First-principles data

DFT-PBEsol run on Si7Ge3Sn4 (space group R3m), +3% biaxial strain in the (10-10) plane, other dimensions held finished: average distance from each atom to its closest neighbor = 2.513 Å, shortest Ge nearest-neighbour distance = 2.448 Å, longest Ge bond length in the first coordination shell = 2.608 Å
DFT-PBEsol run on trigonal YLuO3 (space group P-3m1), +1% biaxial (0001) strain at constant perpendicular cell length finished: average distance from each atom to its closest neighbor = 2.243 Å, shortest Lu nearest-neighbour distance = 2.162 Å, longest Lu bond length in the first coordination shell = 2.510 Å
DFT-PBE run on In3GaP2As2 (space group Cm), +2% biaxial strain in the (001) plane, other dimensions held finished: average distance from each atom to its closest neighbor = 2.567 Å, shortest Ga nearest-neighbour distance = 2.460 Å, longest Ga bond length in the first coordination shell = 2.540 Å
DFT-PBE run on NbWMo2 (space group Cmm2), +3% uniaxial strain along [100], other dimensions held finished: average distance from each atom to its closest neighbor = 2.762 Å, shortest Nb nearest-neighbour distance = 2.798 Å, longest Nb bond length in the first coordination shell = 3.288 Å
DFT-PBE run on HfSn3S7Se, two-dimensional (2D) nanosheet, lattice parameters set to TiSn3S7Se values finished: average distance from each atom to its closest neighbor = 2.570 Å, height difference Δz between the highest and lowest atoms = 3.159 Å, average Hf-site bond length (6 nearest neighbors) = 2.596 Å